Simulation summary

Formula  Symmetry  Method  Magnetization M [μB/atom]  measured
tetragonal magnesium ferrite  P4122, tetragonal  r2SCAN+U  0.00  MgFe2O4 (spinel, Fd-3m): saturation moment per atom 0.157 μB
tetragonal Cr2PaSbO8  I-4m2, tetragonal  r2SCAN+U  0.33  -
monoclinic K2NaNpO4  P2/m, monoclinic  r2SCAN+U  0.25  -
monoclinic Sc3Ni7P4  C2/m, monoclinic  DFT (r2SCAN)  0.00  -
NpCl2F2  P-1  r2SCAN+rVV10  0.00  -
tetragonal Ba2Sr2Zn  I4/mmm, tetragonal  DFT (r2SCAN)  0.11  -
CdPuF5  C2/c  r2SCAN+U  0.71  -
monoclinic Y2CoSn2  C2/m, monoclinic  DFT (r2SCAN)  0.00  -
Ag2AuNpCl8  P-1  r2SCAN+rVV10  0.00  -
D019 TiCo3  P63/mmc, hexagonal  DFT (r2SCAN)  0.80  -
monoclinic MnRhO4  P21/c, monoclinic  r2SCAN+U  0.33  -
trigonal KCeMgBr6  P-31c, trigonal  r2SCAN+U  0.11  -